The band of the Hf-F stretch of F bonded to Hf and Mo (the higher in wavenumber of 2 such; 2 modes per cell) at the reacting site before the step O-MoF5* + H2O → O-MoF4(OH)* + HF (earlier: MoF6 binds at O-H and loses F as HF) on hydroxylated monoclinic HfO2(-111) with terminal and bridging OH densities of 2.3 and 2.3 nm⁻² respectively (1.3 nm² cell) was studied in PBEsol (remark: not checked against measurements; other bonds also changed, which the equation doesn't show; less sure, as it couples to atoms that were held; rough, from few k-points), where its IR intensity per cell summed over both in-plane directions equals 160 km/mol. Within r2SCAN+rVV10, an MFM capacitor at V = 0 (film: Pca21 ZrO2 (001), both electrodes: W (110)) (8 cation planes thick, bcc W strained to fit the film, abrupt single-domain model, polarization counted from cubic fluorite, with 1/2 O added and 1/2 H added for each outermost cation at its top interface, polarized toward the top interface, at the interface that the polarization points toward) (remark: not checked against measurements) is found to have a maximum height of the film's O atoms above its outermost cation plane of 1.49 angstrom. The reaction Zr* + 4 F* + 3 C2H6(g) → Zr vacancy + ZrF(C2H5)3(g) + 3 HF(g) at a top Zr atom (originally bonded to 6 F) on ZrF4 in amorphous form (1.39 nm² cell) was studied in RPBE//r2SCAN+rVV10 (remark: r2SCAN+rVV10 missed its lab check on which materials etch; one site of one small amorphous model), where its overall reaction energy per removed atom equals 9.01 eV. Within r2SCAN ΔSCF, the zinc-hafnium pair (Zn_Al–Hf_Al) in α-Al2O3 (charge 0, atom: O with 2 Al at 1.84 Å, 1 Hf at 2.05 Å and 1 Zn at 2.31 Å, 2.0 Å from the defect) (remark: such values missed their lab check) is found to have an O 1s core-level shift (CLS) referenced to the ideal bulk crystal of -0.40 eV, an initial-state component of the oxygen 1s XPS chemical shift, referenced to the defect-free host of -0.08 eV and a final-state term of the O 1s CLS (referenced to the defect-free bulk) of -0.32 eV. cubic Y2O3 (Ia-3, No. 206) (bixbyite-type structure, in tension along [100], other stresses relaxed) was studied in r²SCAN, where its lateral strain normal to both the tensile axis and [010] at 1% elongation equals -0.3 %, its lateral strain normal to both the tensile axis and [010] at 2.5% elongation equals -0.8 %, its lateral strain normal to both the tensile axis and [010] at 5% elongation equals -1.5 %, its lateral strain normal to both the tensile axis and [010] at 7.5% elongation equals -2.2 %, its lateral strain normal to both the tensile axis and [010] at 10% elongation equals -2.8 % and its lateral strain normal to both the tensile axis and [010] at 12.5% elongation equals -3.3 %. Within r²SCAN, an O atom (bonded to 3 In and 1 Ga at 1.95 to 2.45 Å) in amorphous ternary oxide containing indium and gallium in a mole ratio of 3 to 1 (defect-free, quenched sample 7) (remark: such values missed their lab check; a learned potential made the glass) is found to have an oxygen-17 quadrupolar coupling C_Q of -1.92 MHz and an asymmetry parameter of the nuclear quadrupole interaction of 0.83. The zinc-hafnium pair (Zn_Al–Hf_Al) in wurtzite AlN (P63mc, No. 186) (charge +1, spin 1/2, about Cs symmetry) was studied in PBEsol on HSE06 geometries, where its net spin magnetization summed over all Al sites equals 0.02 electrons, its net spin magnetization summed over all Hf sites equals 0.00 electrons, its net spin magnetization summed over all N sites equals 0.92 electrons and its net spin magnetization summed over all Zn sites equals 0.06 electrons. nitrogen vacancy near the HfO2/GaN(0001) interface (6.2 Å into the GaN from interface 2, the N face, (000-1), of GaN against HfO2, total charge +2, reaction: H in the N vacancy → the vacancy + H on a nearby anion) was studied in r²SCAN (remark: one path at one site in one model; an end point may not be fully relaxed; a higher saddle may be missing; the products have a lower arrangement; only H's modes are counted; not checked against measurements), where its ZPE correction to Ea,fwd with ordinary hydrogen (protium) equals -0.004 eV, its zero-point energy contribution to the forward reaction barrier for deuterium equals -0.003 eV, its ZPVE correction to the reverse reaction barrier with H equals -0.174 eV, its zero-point energy correction to the reverse barrier for deuterium equals -0.123 eV, its change in reaction energy due to zero-point energy, for hydrogen equals 0.170 eV and its zero-point energy contribution to ΔE of reaction, with deuterium equals 0.120 eV. the gas-phase protolysis Co(CH2CHCH2)(CO)3 + (CH3)3CNH2 → Co((CH3)3CNH)(CO)3 + CH3CHCH2 was studied in ωB97X-D3(BJ), where its newly formed H–C bond distance in product 2 equals 1.10 angstrom and its Mayer bond order (MBO) of the newly formed H–C bond in the second product equals 0.96. Within r2SCAN+rVV10, one C atom on suspended graphene containing a double vacancy with its 4 rim C atoms replaced by N (remark: only between two bound sites, not for getting free; leaving the opening costs more; changing places with one of the sheet's atoms may be far easier) is found to have a zero-point energy correction to the permeation barrier from the adsorption site of -0.01 eV. Within r2SCAN with HSE06 band edges + a polaron self-interaction correction, Ba on Al's site in Al7BN8 (Cm) (an ordered alloy, on the 4b site with 4 N neighbours at a mean 1.90 Å, in the growth that favours it most, with chemical potentials relative to the elements of -1.12 eV for Ba and -2.23 eV for Al) (remark: a lower state may be missing; the host itself is unstable; the chemical potentials are unsure; not converged with the cell's size; not checked against measurements) is found to have a formation energy in the 0 charge state with the Fermi level at the valence band maximum of 5.36 eV. An O atom (bonded to 3 In and 1 Ga; 3.00 Å from the defect) at an O vacancy with one H 2.8 Å away (charge -1; as H on metal; the missing O was bonded to 2 In, 1 Ga and 1 Zn; the metals nearest to the vacant site are In at 1.5 Å, In at 2.1 Å, Zn at 2.2 Å, Ga at 2.2 Å and Ga at 3.4 Å) in a-InGaZnO (In:Ga:Zn = 3:1:2) was studied in r²SCAN (remark: such values missed their lab check; a learned potential made the glass; metals trap two of the electrons, and in HSE06 such forms are almost never as stable as charge +1; the sign means little, as η is near 1), where its oxygen-17 quadrupolar coupling C_Q equals -1.14 MHz and its asymmetry parameter of the nuclear quadrupole interaction equals 0.90.